Task: estimate the ωB97M-V//ωB97X-D3(BJ) result for the gas-phase dissociative ionization e⁻ + CuCl(NMe3) → CuCl⁺ + NMe3 + 2 e⁻ (remark: not checked against measurements).
Answer: thermochemical threshold energy at 0 K 11.87 eV

Task: estimate the PBE0-D3(BJ)//ωB97X-D3(BJ) result for the gas-phase dissociative electron attachment e⁻ + HNEtMe → C2H5⁻ + NHMe (parent molecule: ethylmethylamine) (remark: not checked against measurements).
Answer: thermochemical threshold energy at 0 K 3.70 eV

Q: What does PBE0-D3(BJ)//ωB97X-D3(BJ) give for the reaction SiFClI₂(g) + e⁻ → SiFI₂⁺(g) + Cl(g) + 2e⁻ (remark: not checked against measurements)?
A: The thermochemical threshold energy at 0 K is 12.07 eV.

Q: What does r2SCAN-D4//ωB97X-D3(BJ) give for dissociative electron capture by gaseous GeHCl to give GeH + Cl⁻ (remark: not checked against measurements)?
A: The thermochemical threshold energy at 0 K is 0.50 eV.

Task: estimate the r2SCAN-D4//ωB97X-D3(BJ) result for dissociative electron capture by gaseous OsOCl to give OsCl + O⁻ (remark: not checked against measurements).
Answer: thermochemical threshold energy at 0 K 4.81 eV

Q: What does ωB97M-V//ωB97X-D3(BJ) give for the gas-phase dissociative electron attachment e⁻ + GeH3(SH) → GeH2(SH)⁻ + H (remark: not checked against measurements)?
A: The thermochemical threshold energy at 0 K is 1.34 eV.

Q: What does B2GP-PLYP-D3(BJ)//ωB97X-D3(BJ) give for the electron-impact fragmentation of SiH₂(NiPr₂) gas into the cation SiH(NiPr₂)⁺ and the atomic anion H⁻ (remark: not checked against measurements)?
A: The thermochemical threshold energy at 0 K is 9.19 eV.

Task: estimate the CCSD(T)//ωB97X-D3(BJ) result for the gas-phase dissociative ionization e⁻ + CdMe2 → CdMe⁺ + CH3 + 2 e⁻ (remark: not checked against measurements).
Answer: thermochemical threshold energy at 0 K 9.72 eV

Task: estimate the r2SCAN-D4//ωB97X-D3(BJ) result for the gas-phase dissociative ionization e⁻ + GaF2Cl → GaF2 + Cl⁺ + 2 e⁻ (remark: not checked against measurements).
Answer: thermochemical threshold energy at 0 K 17.09 eV

Task: estimate the r2SCAN-D4//ωB97X-D3(BJ) result for the gas-phase ion-pair formation e⁻ + PbI4 → PbI3⁺ (rearranged) + I⁻ + e⁻ (remark: not checked against measurements).
Answer: thermochemical threshold energy at 0 K 6.40 eV

Q: What does r2SCAN-D4//ωB97X-D3(BJ) give for the gas-phase dissociative electron attachment e⁻ + InMe(O2CH) → InMe + O2CH⁻ (remark: not checked against measurements)?
A: The thermochemical threshold energy at 0 K is -0.26 eV.

Task: estimate the B2GP-PLYP-D3(BJ)//ωB97X-D3(BJ) result for the gas-phase dissociative electron attachment e⁻ + SnF4(py) → SnF3(py)⁻ (as loosely held pieces) + F (py: pyridine) (remark: not checked against measurements).
Answer: thermochemical threshold energy at 0 K 1.17 eV

Q: What does CCSD(T)//ωB97X-D3(BJ) give for the gas-phase dissociative electron attachment e⁻ + AlMe2(NSi2H6) → AlMe2 + NSi2H6⁻ (remark: not checked against measurements)?
A: The thermochemical threshold energy at 0 K is 2.02 eV.

Task: estimate the CCSD(T)//ωB97X-D3(BJ) result for the capture of a free electron by vapor-phase BF(NH₂)₂ with dissociation to BF(NH₂)⁻ + NH₂ (remark: not checked against measurements).
Answer: thermochemical threshold energy at 0 K 5.07 eV

Task: estimate the B2GP-PLYP-D3(BJ)//ωB97X-D3(BJ) result for the gas-phase dissociative ionization e⁻ + GaHMe2 → GaMe2⁺ + H + 2 e⁻ (remark: not checked against measurements).
Answer: thermochemical threshold energy at 0 K 9.22 eV

Q: What does PBE0-D3(BJ)//ωB97X-D3(BJ) give for the gas-phase dissociative ionization e⁻ + Cu(NH2)2 → Cu(NH2)⁺ + NH2 + 2 e⁻ (remark: not checked against measurements; the double hybrid and the other functionals disagree)?
A: The thermochemical threshold energy at 0 K is 10.65 eV.

Task: estimate the ωB97M-V//ωB97X-D3(BJ) result for the gas-phase dissociative ionization e⁻ + NMe3 → CH2NMe2⁺ + H + 2 e⁻ (parent molecule: trimethylamine).
Answer: thermochemical threshold energy at 0 K 9.38 eV

Q: What does PBE0-D3(BJ)//ωB97X-D3(BJ) give for the gas-phase dissociative ionization e⁻ + GeCl3(NH2) → GeCl3 + NH2⁺ + 2 e⁻ (remark: not checked against measurements)?
A: The thermochemical threshold energy at 0 K is 14.51 eV.

Q: What does ωB97M-V//ωB97X-D3(BJ) give for the gas-phase dissociative ionization e⁻ + Ga(vinyl) → Ga + C2H3⁺ + 2 e⁻ (remark: not checked against measurements)?
A: The thermochemical threshold energy at 0 K is 11.48 eV.

Task: estimate the PBE0-D3(BJ)//ωB97X-D3(BJ) result for the gas-phase dissociative ionization e⁻ + MeOCH2CH2OMe → CH3OCHCH2OCH3⁺ + H + 2 e⁻ (parent molecule: 1,2-dimethoxyethane).
Answer: thermochemical threshold energy at 0 K 10.22 eV

Q: What does r2SCAN-D4//ωB97X-D3(BJ) give for the MgCl⁺ + NCO + 2e⁻ channel in electron ionization of gas-phase MgCl(NCO) (remark: not checked against measurements)?
A: The thermochemical threshold energy at 0 K is 12.34 eV.

Q: What does B2GP-PLYP-D3(BJ)//ωB97X-D3(BJ) give for the Br⁻/AlBr₃(thf) DEA channel (gas phase, AlBr₂(thf) as the neutral fragment) (thf: tetrahydrofuran) (remark: not checked against measurements)?
A: The thermochemical threshold energy at 0 K is 1.35 eV.

Q: What does PBE0-D3(BJ)//ωB97X-D3(BJ) give for the gas-phase dissociative electron attachment e⁻ + ZrF4(NHMe2) → ZrF3(NHMe2)⁻ + F (remark: not checked against measurements)?
A: The thermochemical threshold energy at 0 K is 6.34 eV.

Task: estimate the B2GP-PLYP-D3(BJ)//ωB97X-D3(BJ) result for the gas-phase dissociative ionization e⁻ + Te(vinyl) → Te⁺ + C2H3 + 2 e⁻ (remark: not checked against measurements).
Answer: thermochemical threshold energy at 0 K 11.53 eV

Q: What does B2GP-PLYP-D3(BJ)//ωB97X-D3(BJ) give for the gas-phase dissociative ionization e⁻ + B(SiH3)2 → B(SiH3)⁺ + SiH3 + 2 e⁻ (remark: not checked against measurements)?
A: The thermochemical threshold energy at 0 K is 11.44 eV.

Q: What does PBE0-D3(BJ)//ωB97X-D3(BJ) give for the gas-phase dissociative ionization e⁻ + ZrCl4(SMe2) → ZrCl3(SMe2)⁺ + Cl + 2 e⁻ (remark: not checked against measurements)?
A: The thermochemical threshold energy at 0 K is 10.76 eV.

Q: What does ωB97M-V//ωB97X-D3(BJ) give for the reaction SnH₂I₂(g) + e⁻ → SnH₂I⁺(g) + I(g) + 2e⁻ (remark: not checked against measurements)?
A: The thermochemical threshold energy at 0 K is 10.12 eV.

Q: What does CCSD(T)//ωB97X-D3(BJ) give for the gas-phase dissociative electron attachment e⁻ + ReO2Me → ReO2⁻ + CH3 (remark: not checked against measurements; some of this molecule's thresholds have a large triples correction)?
A: The thermochemical threshold energy at 0 K is 0.92 eV.

Q: What does PBE0-D3(BJ)//ωB97X-D3(BJ) give for dissociative electron capture by gaseous WHF₄ to give WHF₃ + F⁻ (remark: not checked against measurements)?
A: The thermochemical threshold energy at 0 K is 1.60 eV.

Q: What does ωB97M-V//ωB97X-D3(BJ) give for the gas-phase dissociative ionization e⁻ + MoCl2Br → MoClBr + Cl⁺ + 2 e⁻ (remark: not checked against measurements)?
A: The thermochemical threshold energy at 0 K is 16.89 eV.

Q: What does r2SCAN-D4//ωB97X-D3(BJ) give for the gas-phase dissociative ionization e⁻ + GeCpMe3 → GeCpMe2 + CH3⁺ + 2 e⁻ (remark: not checked against measurements)?
A: The thermochemical threshold energy at 0 K is 13.26 eV.

Q: What does r2SCAN-D4//ωB97X-D3(BJ) give for the reaction InFCl₂(g) + e⁻ → InFCl⁺(g) + Cl(g) + 2e⁻ (remark: not checked against measurements)?
A: The thermochemical threshold energy at 0 K is 12.19 eV.